Simulation summary

- Nb19Ge5 [P-3], (10-14) surface: r2SCAN meta-GGA surface energy 2.19 J/m²
- rhombohedral Tl3SbS3 (12-32) surface [R3m]: r²SCAN+rVV10 surface energy 0.35 J/m²
- tetragonal yttrium silicide YSi3 (301) surface [I4/mmm]: r2SCAN meta-GGA surface energy 0.95 J/m²
- monoclinic ordered Hf0.3Ti0.7O2 (010) surface [P2_1/c]: r2SCAN meta-GGA surface energy 1.03 J/m²
- trigonal potassium calcium copper antimonide KCaCu2Sb2 (11-22) surface [P-3m1]: r²SCAN+rVV10 surface energy 0.75 J/m²
- orthorhombic Li2Ti3Pd2AuIn3 (100) surface [Imm2]: r2SCAN meta-GGA surface energy 1.56 J/m²
- K4Dy3BiS8 [R-3m], (10-14) surface: r2SCAN meta-GGA surface energy 0.90 J/m²
- monoclinic ordered MgHg0.25Cd0.75ZnAs2 (10-3) surface [C2/c]: r2SCAN meta-GGA (remark: perhaps lowered by a distortion) surface energy 0.54 J/m²